First-principles data

We ran PET-OMAD-S (machine-learned potential) on Zr4CdAlC2 (P-6m2) and found that its lowest optical phonon frequency at Γ (imaginary shown as negative) is 51.97 cm⁻¹.
When Mg3HgO4 (No. 8) is calculated with DFT (PBEsol), the density is 5.332 g/cm³, the mean nearest-neighbor separation is 1.998 Å, the unit-cell parameter a is 12.25 Å, the unit-cell edge length b is 3.316 Å, the length of lattice vector c is 11.65 Å and the lattice angle β of the conventional cell is 117.3 °.
We ran revTPSS on Mo2Ru3 (No. 166) and found that its theoretical band gap is 0.00 eV.
We ran PET-OMAD-S (machine-learned potential) on In3GaAs2Sb2 (No. 115) (+1.5% equibiaxial strain in (001)) and found that its strain energy Es is 2.662 meV/atom and its average in-plane normal stress (+ tensile, − compressive) is 0.935 GPa.